First-principles data

film of Au₂Ga on InGaP₂ (001) | r2SCAN with HSE06 band edges (remark: this method failed its lab check) | n-SBH 1.03 eV | p-SBH 0.70 eV
Fd-3m LaMg2(111) on P-31m InSiTe3(0001) | r2SCAN+rVV10 with HSE06 band edges (remark: this method failed a lab check: a barrier's change between two metals on one substrate) | n-SBH 0.01 eV | p-SBH 0.86 eV
tetragonal Ta₂B (101)/tetragonal ScVO₄ (101) Schottky contact | r2SCAN+rVV10 with HSE06 band edges (remark: this method failed a lab check: a barrier's change between two metals on one substrate) | n-SBH 0.38 eV | p-SBH 3.76 eV
film of YSi on AlAs (110) | r2SCAN with HSE06 band edges (remark: this method failed a lab check: a barrier's change between two contacts on one III–V crystal; this method failed a lab check: a barrier's change between two nitrides or other such compounds on Si or Ge) | n-SBH 0.59 eV | p-SBH 1.41 eV
film of Sc₅Sn₃ on InAlAs₂ (001) | r2SCAN with HSE06 band edges (remark: this method failed its lab check) | n-SBH 0.46 eV | p-SBH 0.90 eV
film of Ag₃In on AlGaN₂ (10-10) | r2SCAN with HSE06 band edges (remark: this method failed its lab check) | n-SBH 2.07 eV | p-SBH 2.11 eV
tetragonal ZrSiS (001)/cubic CaS (100) Schottky contact | r2SCAN+rVV10 with HSE06 band edges (remark: this method failed a lab check: a barrier's change between two metals on one substrate) | n-SBH 2.64 eV | p-SBH 0.76 eV
film of Ta₂Si on β-Ga₂O₃ (001) | r2SCAN with HSE06 band edges (remark: this method failed its lab check) | n-SBH 0.11 eV | p-SBH 4.08 eV
Cd (0001)/GeSe monolayer junction | r2SCAN+rVV10 with HSE06 band edges (remark: this method failed a lab check: a barrier's change between two contacts, against spectra) | n-SBH 0.662 eV | p-SBH 1.209 eV
film of ReO₃ on AlGaN₂ (0001) | r2SCAN with HSE06 band edges (remark: this method failed its lab check) | n-SBH 1.22 eV | p-SBH 2.96 eV
graphite/arsenene monolayer junction | r2SCAN+rVV10 with HSE06 band edges (remark: this method failed a lab check: a barrier's change between two contacts, against spectra) | n-SBH 1.03 eV | p-SBH 1.075 eV
tetragonal Mo₂N (001)/cubic MgTe₂ (100) Schottky contact | r2SCAN+rVV10 with HSE06 band edges (remark: this method failed a lab check: a barrier's change between two metals on one substrate) | n-SBH 0.25 eV | p-SBH 1.49 eV
film of RhIn on Si (110) | r2SCAN with HSE06 band edges (remark: this method failed its lab check) | n-SBH 0.70 eV | p-SBH 0.42 eV
film of RhSn₂ on InP (001) | r2SCAN with HSE06 band edges (remark: this method failed its lab check) | n-SBH 0.32 eV | p-SBH 1.02 eV
cubic MgAg (100)/orthorhombic AlGaN₂ (010) [wurtzite (10-10)] Schottky contact | r2SCAN+rVV10 with HSE06 band edges (remark: this method failed a lab check: a barrier's change between two metals on one substrate) | n-SBH 1.77 eV | p-SBH 2.62 eV
film of HfSi₂ on SiGe (110) | r2SCAN with HSE06 band edges | n-SBH 0.59 eV | p-SBH 0.45 eV